Simulation summary

Formula	Space group	System	Functional	Remark	Formation energy per atom [eV per atom]	experimental value
Sc3AlN4	Pmmm	-	PBEsol	-	-1.83	-
FeNiAs₄	R3̄m, #166	-	PBEsol	-	-0.12	-
Sn₃PtSe₂S₆	R3̄m, #166	-	PBEsol	-	-0.42	-
W₂S₃Te	Pmn2₁, #31	two-dimensional crystal, 1-layer-thick film	PBE+D3(BJ)	-	-0.60	-
Co₂SiGe	P2₁, #4	-	vdW-DF-cx	-	-0.42	-
MnRuAs	P6̄2m, #189	-	PBE+rVV10L	doubtful: it includes the strain energy of another functional's geometry	-0.18	-
RuCoAl₂	P2₁, #4	-	PBE	doubtful: it includes the strain energy of another functional's geometry	-0.42	-
h-ScN	P6₃/mmc, #194	-	LDA	-	-2.41	ScN (Fm-3m): formation enthalpy = -285 kJ/mol (298 K)